Q: What does HSE06 + SOC give for rhombohedral NbCu₃Te₃Se in #160?
A: The intrinsic a-axis conductivity per unit relaxation time (σa/τ) at T = 900 K is 0.0014 ×10¹⁸ per Ω m s and the σc/τ (undoped, 900 K) is 0.0011 ×10¹⁸ per Ω m s.

Task: estimate the HSE06 + SOC result for monoclinic CoSbP in #14.
Answer: undoped σ/τ along the least conducting axis at 300 K 0.0047 ×10¹⁸ per Ω m s, undoped σ/τ along the least conducting axis at 600 K 0.26 ×10¹⁸ per Ω m s and undoped σ/τ along the least conducting axis at 900 K 1.5 ×10¹⁸ per Ω m s

Q: What does r2SCAN + SOC give for Ag2SnTe2Se in Cmc21 (remark: The undoped crystal's own electrons and holes change the coefficient by 10 μV/K or more up to 10¹⁹ per cm³ at 300 K, up to 10²⁰ at 600 K and up to 10²⁰ at 900 K, and the second set's often at heavier doping and lower temperature too. Those values, of which some even have their sign reversed, hang on the gap, and on giving electrons and holes the same relaxation time. r2SCAN usually makes a gap too narrow. HSE06 gives these bands a gap of 0.37 eV)?
A: The σc/τ (undoped, 300 K) is 0.30 ×10¹⁸ per Ω m s, the σc/τ (undoped, 600 K) is 1.6 ×10¹⁸ per Ω m s and the σc/τ (undoped, 900 K) is 3.2 ×10¹⁸ per Ω m s.

Q: What does HSE06 + SOC give for tetragonal indium monosulfide (InS) in #139?
A: The undoped electrical conductivity over relaxation time at 300 K is 1.6e-05 ×10¹⁸ per Ω m s, the undoped electrical conductivity over relaxation time at 600 K is 0.020 ×10¹⁸ per Ω m s and the undoped electrical conductivity over relaxation time at 900 K is 0.28 ×10¹⁸ per Ω m s.

Q: What does r2SCAN + SOC give for beta-zirconium diiodide (remark: The undoped crystal's own electrons and holes change the coefficient by 10 μV/K or more up to 10¹⁸ per cm³ at 300 K, up to 10²⁰ at 600 K and up to 10²⁰ at 900 K, and the second set's often at heavier doping and lower temperature too. Those values, of which some even have their sign reversed, hang on the gap, and on giving electrons and holes the same relaxation time. r2SCAN usually makes a gap too narrow. HSE06 gives these bands a gap of 0.65 eV)?
A: The undoped electrical conductivity over relaxation time at 300 K is 0.017 ×10¹⁸ per Ω m s, the undoped electrical conductivity over relaxation time at 600 K is 0.70 ×10¹⁸ per Ω m s and the undoped electrical conductivity over relaxation time at 900 K is 2.8 ×10¹⁸ per Ω m s.

Q: What does HSE06 + SOC give for orthorhombic Bi₃AsS₆ in #36?
A: The undoped electrical conductivity over relaxation time at 900 K is 0.0032 ×10¹⁸ per Ω m s.

Task: estimate the HSE06 + SOC result for AgAsS in Pnma.
Answer: undoped electrical conductivity over relaxation time at 300 K 1.9e-05 ×10¹⁸ per Ω m s, undoped electrical conductivity over relaxation time at 600 K 0.018 ×10¹⁸ per Ω m s and undoped electrical conductivity over relaxation time at 900 K 0.23 ×10¹⁸ per Ω m s

Task: estimate the HSE06 + SOC result for Sc4OsCl4 in C2/c (remark: The electrons are so heavy that they may hop rather than move in bands, which the calculation assumes).
Answer: undoped electrical conductivity over relaxation time at 600 K 3.8e-05 ×10¹⁸ per Ω m s and undoped electrical conductivity over relaxation time at 900 K 0.0038 ×10¹⁸ per Ω m s